| crystal | case | theory | remark | shortest O–Al bond length [Å] | O-Al bond length (max) [Å] | d(O–Co_ads) [Å] | hydrogen-bond distance to the H of the donor O–H group [Å] |
|---|---|---|---|---|---|---|---|
| hydroxylated α-Al$_{2}$O$_{3}$(0001) surface with 15.3 bridging OH groups per nm² | surface O atom (bonded to 2 Al, and to Co of the adsorbate; accepting an H bond from O; 0.1 Å below the adsorbate-free surface's top heavy atom) beside the adsorbed product of the step O-H* + CoCp(CO)2 → O-Co(CO)2* + CpH, adsorption density 0.73 nm⁻² | r2SCAN+rVV10 | the product may have lower forms | 1.80 | 1.86 | 1.84 | 2.15 |